Crystal; Symmetry; System; Theory; Remark; Result
orthorhombic CdZn₄Se₄S; Imm2; -; DFT-r2SCAN; -; "avg. on-site spring constant k of Cd 97 N/m; avg. on-site spring constant k of Zn 98 N/m; avg. on-site spring constant k of Se 137 N/m; avg. on-site spring constant k of S 140 N/m"
Ruddlesden–Popper antiperovskite Li₇O₂Br₃; -; n-type conduction; HSE06+SOC; -; "Seebeck coefficient at 900 K and a carrier concentration of 1e+18 cm⁻³ -557 uV/K; Seebeck coefficient at 900 K and a carrier concentration of 1e+19 cm⁻³ -361 uV/K; Seebeck coefficient at 900 K and a carrier concentration of 1e+20 cm⁻³ -190 uV/K; Seebeck coefficient at 900 K and a carrier concentration of 1e+21 cm⁻³ -110 uV/K"
La4PdO7; C2/m; electrons; HSE06+SOC; -; "Seebeck coefficient at 600 K and a carrier concentration of 1e+18 cm⁻³ -625 uV/K; Seebeck coefficient at 600 K and a carrier concentration of 1e+19 cm⁻³ -427 uV/K; Seebeck coefficient at 600 K and a carrier concentration of 1e+20 cm⁻³ -233 uV/K; Seebeck coefficient at 600 K and a carrier concentration of 1e+21 cm⁻³ -61 uV/K"
cubic ordered AlSb₀.₇₅As₀.₂₅; P4̄3m; free holes; HSE06+SOC; -; "Seebeck coefficient at 900 K and a carrier concentration of 1e+18 cm⁻³ 606 uV/K; Seebeck coefficient at 900 K and a carrier concentration of 1e+19 cm⁻³ 410 uV/K; Seebeck coefficient at 900 K and a carrier concentration of 1e+20 cm⁻³ 224 uV/K; Seebeck coefficient at 900 K and a carrier concentration of 1e+21 cm⁻³ 94 uV/K"
CoCO3; R-3c; -; r²SCAN+U; without LO-TO splitting; maximum zone-center phonon frequency (no LO-TO splitting) 1411 cm^-1
MnRuO4; I41md; at 300 K; r²SCAN+U; -; "a-axis κph within one 100 nm crystallite 14 W/mK; intragranular κ_lat along the b axis (grain size 100 nm) 14 W/mK; lattice thermal conductivity along the c axis within a single 100 nm grain 20 W/mK"
tetragonal CsAuCl3 perovskite; I4/mmm; electrons; HSE06+SOC; -; "Seebeck coefficient at 300 K and a carrier concentration of 1e+18 cm⁻³ -530 uV/K; Seebeck coefficient at 300 K and a carrier concentration of 1e+19 cm⁻³ -332 uV/K; Seebeck coefficient at 300 K and a carrier concentration of 1e+20 cm⁻³ -138 uV/K; Seebeck coefficient at 300 K and a carrier concentration of 1e+21 cm⁻³ -19 uV/K"
hexagonal La₃NiGaS₇; P6₃; -; r²SCAN and HSE06; -; ε(0) 16.3
monoclinic ZnSb₂; P2₁/c; n-type conduction; r²SCAN+SOC; The undoped crystal's own electrons and holes change the coefficient by 10 μV/K or more up to 10¹⁸ per cm³ at 600 K and up to 10¹⁹ at 900 K, and the second set's often at heavier doping and lower temperature too. Those values hang on the gap, and on giving electrons and holes the same relaxation time. r2SCAN usually makes a gap too narrow. HSE06 gives these bands a gap of 0.80 eV; "(S²σ/τ)_max at T = 300 K 10 ×10¹⁰ W/(m K² s); (S²σ/τ)_max at T = 600 K 27 ×10¹⁰ W/(m K² s); (S²σ/τ)_max at T = 900 K 40 ×10¹⁰ W/(m K² s)"
rhombohedral ZnIn₂SnO₆; R3; 300 K; DFT-r2SCAN; -; "κ_lat 7.0 W/mK; isotopically pure lattice thermal conductivity 7.0 W/mK; κph with boundary scattering for 100 nm grains 4.2 W/mK; phononic thermal diffusivity 2.6 mm²/s; CV per unit volume 2.71 MJ/(m³ K); anharmonic phonon line width in % of frequency (heat-capacity-weighted average) 2.1"
rhombohedral Tl₃Sc₃PaS₈; R3̄m; 600 K; r²SCAN+rVV10; -; "phonon frequency below which 50% of the heat is carried 68 cm^-1; phonon frequency below which 90% of the heat is carried 249 cm^-1"
monoclinic KGdGeS₄; P2₁; -; r²SCAN+rVV10; -; specific heat at constant volume at 298 K 0.401 J g⁻¹ K⁻¹
monoclinic Y₂Pt₂Sn; C2/c; -; DFT-r2SCAN; -; Fermi-level DOS including spin-orbit effects 0.54 per eV per atom
monoclinic SrAgO₂; C2/m; 600 K; DFT-r2SCAN; -; "cubic anharmonic force as a percentage of the harmonic force at classical thermal displacements 29; 4ph percentage of the scattering rate of heat-carrying modes 14; 100 × κC/(κP + κC) 11"
Tl2Hg2PdCl8; C2/m; -; r²SCAN+SOC; The holes are so heavy that they may hop rather than move in bands, which the calculation assumes; "relaxation-time-normalized electrical conductivity of the undoped crystal along its most conductive axis at 900 K 0.00056 ×10¹⁸ per Ω m s; electrical conductivity divided by relaxation time (undoped, second-best conducting axis, 900 K) 5.7e-05 ×10¹⁸ per Ω m s; smallest principal value of intrinsic σ/τ at 900 K 1.8e-05 ×10¹⁸ per Ω m s"
orthorhombic BaSnS₃; Pnma; 600 K; r²SCAN+rVV10; -; "a-axis κph within one 100 nm crystallite 0.94 W/mK; intragranular κ_lat along the b axis (grain size 100 nm) 1.6 W/mK; lattice thermal conductivity along the c axis within a single 100 nm grain 0.95 W/mK"